RbKZn₂P₂ (space group P3̄m1); DFT-r2SCAN; volume: 25.1 Å³ per atom
Ni9CdIn2 (space group P-3m1), on the lattice of Pt9CdIn2; DFT-r2SCAN; density of states within about 0.4 eV of the Fermi level: 1.072 states/eV per atom; spin polarisation near the Fermi level: -62.56 %; largest spin moment on one atom: 0.566 μB